pseudomorphic Nb/WC(0001) with a clean, W-terminated substrate, 1 monolayer by r2SCAN+rVV10 → work function 4.78 eV, minimum first-layer–substrate W distance 2.76 Å, Bader charge per atom in the first layer 0.16 e, abs(μ_spin) per atom (Hirshfeld, top layer) 0.00 μB, first moment of the top layer's d-projected DOS relative to E_F 0.77 eV
pseudomorphic titanium on magnesium (0001), 1 monolayer by r2SCAN+rVV10 → work function 4.34 eV, minimum first-layer–substrate Mg distance 3.01 Å, abs(μ_spin) per atom (Hirshfeld, top layer) 2.42 μB, first moment of the top layer's d-projected DOS relative to E_F 1.17 eV
CH3C overlayer on Rh(211), 1.07 nm² cell by rev-vdW-DF2 (remark: a forced packing, past saturation) → WF at 12.2 per nm² 2.89 eV, average Bader charge per adsorbate at a coverage of 12.2 nm⁻² -0.25 e
Sc on free-standing graphene with a 21.8° tilt GB (5-7 defects), where it lands, in a periodic sheet of 96 atoms by r2SCAN+rVV10 → E_vac − E_F on the atom's side 3.83 eV
overlayer of CH2CHCH2 on Si-terminated CoSi2(111), 1.12 nm² cell by rev-vdW-DF2 (remark: the surface itself rearranges; the thin slab's top layer has slid) → WF at 8.1 per nm² 4.28 eV, average Bader charge per adsorbate at a coverage of 8.1 nm⁻² -0.62 e
CH* on Al/Ir-terminated IrAl(110), 1.02 nm² cell by rev-vdW-DF2 (remark: the surface itself rearranges) → WF at 7.8 per nm² 4.24 eV, average Bader charge per adsorbate at a coverage of 7.8 nm⁻² -0.95 e, WF at 9.8 per nm² 4.14 eV, average Bader charge per adsorbate at a coverage of 9.8 nm⁻² -0.91 e, WF at 10.8 per nm² 4.20 eV, average Bader charge per adsorbate at a coverage of 10.8 nm⁻² -0.93 e
overlayer of N(CH3)2 on Si-terminated C54-phase TiSi2(111), 1.36 nm² cell by rev-vdW-DF2 (remark: the surface itself rearranges; may be far too high, as forms that rebuild the surface were set aside) → WF at 8.8 per nm² 3.05 eV, average Bader charge per adsorbate at a coverage of 8.8 nm⁻² -0.79 e
molybdenum (110) surface, bare before adsorption, with 7.2 × 10¹⁴ H atoms/cm² adsorbed, 0.84 nm² cell by r2SCAN+rVV10 (remark: this method missed its lab check on level shifts) → work function 4.72 eV, change in work function from the unmodified surface 0.06 eV
CuAl2 in I4/mcm, free-standing 0.5 nm thick (100) film, 5 atomic layers, both faces Al-terminated and cut 1.09 Å above the next Al layer by r2SCAN (remark: this method missed its lab check on elements' work functions) → work function 4.69 eV
dinickel silicide (Ni2Si) in Pnma, unsupported 0.35-nm-thick nanosheet with (001) faces, made, 6 atomic layers, both faces Ni-terminated and cut 0.64 Å above the next Si layer by PBEsol on rescaled r2SCAN geometries (remark: this method missed its lab check on elements' work functions) → work function 4.57 eV
nickel (100) surface, bare before adsorption, with 12.5 × 10¹⁴ S atoms/cm² adsorbed, 0.96 nm² cell by RPBE//r2SCAN+rVV10 (remark: a rebuilt layer, which a real surface needn't reach; its electronic state is in doubt; r2SCAN+rVV10 missed its lab check on level shifts; this coverage is unstable against its neighbours, or a lower structure was missed) → work function 5.13 eV, change in work function from the unmodified surface 0.35 eV
overlayer of SiH3 on Si-terminated Mo5Si3(110), 1.01 nm² cell by rev-vdW-DF2 (remark: at best metastable in rev-vdW-DF2; a forced packing, past saturation) → WF at 9.9 per nm² 4.45 eV, average Bader charge per adsorbate at a coverage of 9.9 nm⁻² -0.09 e